Simulation summary

Task: estimate the HSE06 hybrid DFT result for PbSnGe4S2Te4 in Cm.
Answer: minimum first-shell coordination distance d_min of Sn 2.648 Å and d_max from Sn to its first coordination shell 2.701 Å

Task: estimate the r2SCAN meta-GGA result for the In-Sn-Pb compound In8SnPb in C2/m.
Answer: minimum first-shell coordination distance d_min of Sn 3.279 Å and d_max from Sn to its first coordination shell 3.849 Å

Q: What does r2SCAN meta-GGA give for SnSi2Ge3 in Cm?
A: The minimum first-shell coordination distance d_min of Sn is 2.596 Å and the d_max from Sn to its first coordination shell is 2.644 Å.

Q: What does r2SCAN meta-GGA give for the Ni-Sn compound Ni3Sn4 in C2/m?
A: The minimum first-shell coordination distance d_min of Sn is 2.533 Å and the d_max from Sn to its first coordination shell is 2.945 Å.